formula, symmetry, method, result
monoclinic Rb3YAc2O6, C2/m, r2SCAN, dNN(Y–O) 2.34 Å; dNN(Ac–O) 2.54 Å; dNN(Rb–O) 2.92 Å
Ag6Au5Sn, Immm, r2SCAN, reflectance at 450 nm 68 %; reflectance at 550 nm 80 %; reflectance at 633 nm 84 %; reflectance at 650 nm 84 %
monoclinic Rb2ZrCl2F4, C2/m, r2SCAN, hole effective mass along [010] 3.1 m_0
tetragonal Li2BaSb2, I4/mmm, r2SCAN+rVV10, average partial charge on lithium by Bader partitioning 0.86 e; average partial charge on barium by Bader partitioning 1.31 e; average partial charge on antimony by Bader partitioning -1.51 e